β-Si3N4 (P63/m), Sc on Si's site, charge 0, spin 1/2, about Cs symmetry, nucleus: Si with 4 N at 1.66 to 1.77 Å, 3.61 Å from the atom with the most spin, mean of 2 alike by DD-PBE0 on HSE06 geometries -> net spin on the atom (in its Voronoi cell) 0.000 electrons
vacant Ga site near the interface of an amorphous Al2O3 overlayer on amorphous InGaZnO4, in the amorphous InGaZnO4, 2.2 Å away from interface 1 by TASK (remark: one site in one model; the glass itself may hold the carrier; an unsure charge correction; the same calculation in HSE06 missed its lab check) -> transition level above valence band of amorphous InGaZnO4 (-1/-3) 0.94 eV